DFT results

compound  space group  method  result
trigonal AsMnO6Sr  P312  r2SCAN+U  plasma frequency 0.46 eV; rms Fermi velocity 0.81 ×10⁵ m/s; resistivity times mean free path 198 ×10⁻¹⁶ Ω m²; lowest plasma frequency 0.39 eV; highest plasma frequency 0.49 eV; resistivity times mean free path along best axis 176 ×10⁻¹⁶ Ω m²
triclinic Cl6Hg2Mg  P-1  r2SCAN+rVV10  mean electron effective mass 0.52 m_e
Pb5V3O12F  P63/m  DFT-r2SCAN  field gradient Vzz (V) -1.98 ×10²¹ V/m²; field gradient's asymmetry (V) 0.57; quadrupole coupling size (V) 2.49 MHz; highest NQR line (V) 0.515 MHz; field gradient Vzz (F) -3.52 ×10²¹ V/m²; field gradient's asymmetry (F) 0.00
Ca2LaUO6  Pc  DFT-HSE06  calculated least direct gap 3.99 eV
hexagonal Ga3IrRh2Ti3  P-62m  DFT-r2SCAN  field gradient Vzz (Ti) -3.40 ×10²¹ V/m²; field gradient's asymmetry (Ti) 0.45; quadrupole coupling size (Ti) 20.3 MHz; highest NQR line (Ti) 4.26 MHz; field gradient Vzz (Rh) 2.88 ×10²¹ V/m²; field gradient's asymmetry (Rh) 0.02
orthorhombic Ag6AuMg5  Immm  DFT-r2SCAN  reflectance (450 nm) 73 %; reflectance (550 nm) 64 %; reflectance (633 nm) 75 %; reflectance (650 nm) 78 %
monoclinic Cl8CsOsTl2  P2/m  r2SCAN+rVV10  sizes of spin moments (with spin-orbit coupling, Os) 1.32 μB
Ni2CuAl2  C2/c  DFT-r2SCAN  permittivity at 633 nm (ε1) -5.9; permittivity at 633 nm (ε2) 15